Simulation summary

r2SCAN+U run on α-MnTe2O5, (211) slab finished: γ_surf = 0.58 J m-2
PBEsol run on Co5AlSi2 [Immm], (112) surface finished: γ_surf = 2.29 J m-2